Computed values

Formula; Symmetry; Functional; Volume [Å³/atom]
Cs2MgCdP2; P-4m2; PET-MAD-S 1.6 (machine-learned potential); 29
NaTlInNbTe4; #23; r2SCAN; 35
NiSbTe; #31; N12; 21
Sc2TeSe3; P-4m2; vdW-DF-cx; 22